LDA gives IrPtCo6Ni2 in Pm (remark: doubtful: it includes the strain energy of another functional's geometry) an alloy formation enthalpy from the R3m parent compounds IrCo3Ni and PtCo3Ni of 6.441 meV atom⁻¹.
optB86b-vdW predicts that Nb12Al3Sn in Pmmm has a mean density of states in a window of roughly ±0.4 eV centred on EF of 1.194 states/eV per atom.
SCAN+rVV10 gives S substituting for I in TlBr2I in P63/mmc (1 in 8) (remark: doubtful: it includes the strain energy of another functional's geometry) a substitution energy E_sub of 1.9 eV.
r2SCAN predicts that Al substituting for Zn (AlZn) in CoPdZnO4 in Imma (substitution level 1/4) has a mean density of states in a window of roughly ±0.4 eV centred on EF of 0.263 states/eV per atom, an electron spin polarization in an energy window around EF of -43.13 %, a net spin magnetisation per cell of 7.332 Bohr magnetons and a maximum site-projected spin moment of 2.718 Bohr magnetons.
HSE06 predicts that a neutral Au vacancy (site 6 of 7) in MnAu14Ge in Amm2 (32-atom cell, from the pure elements) (remark: doubtful: it includes the strain energy of another functional's geometry) has an E_form of 0.6 eV.
PET-OMat-S (machine-learned potential) gives a neutral native Zn interstitial (Zn_i) in Zn3Al2Zr3N8 in Cm (supercell size: 32 atoms, reference: pure elements) an E_form of 2.8 eV.
HSE06 gives a neutral Te vacancy (VTe) (4-fold site) in Sc4SbTe4 in C2/m (supercell size: 27 atoms, reference: pure elements) (remark: doubtful: it includes the strain energy of another functional's geometry) an E_form of 3.9 eV.
r2SCAN gives In6AsSb5 in P1 a unit cell dimension a of 4.580 Å, a b-axis length of 9.175 Å and a c of 10.27 Å.
HSE06 predicts that a ScCuIn(11-20) slab in P63/mmc (9.0 Å thick film) has a calculated band gap Eg of 0.0 eV.
r2SCAN+D4 gives a neutral N vacancy in BaLaNO in Pmc21 (32-atom cell) a net spin magnetisation per cell of 1 Bohr magnetons and a maximum site-projected spin moment of 0.027 Bohr magnetons.
PBEsol predicts that neutral antisite Ag on the Au sublattice (AgAu) in Pd5Au2Ag in Pbam (supercell of 32 atoms) has a mean density of states in a window of roughly ±0.4 eV centred on EF of 1.088 states/eV per atom.
HSE12 predicts that the (100) surface of CoNi2Zn in I4/mmm (3.5 Å film) (remark: doubtful: the cells may be in different spin or electronic states, so their differences needn't come from the stated change) has a magnetization M of 0.9 μ_B/atom.